An Al$_{\mathrm{i}}$ center in Ag$_2$HgSe$_2$SiTe$_2$ (C2, #5) was studied in the study of a defect (r2SCAN+rVV10, against HSE06's band edges), where its defect's formation energy in mid-gap, under the growth that favours it equals 1.88 eV and its interstitial's formation energy in mid-gap, from its element equals 0.53 eV.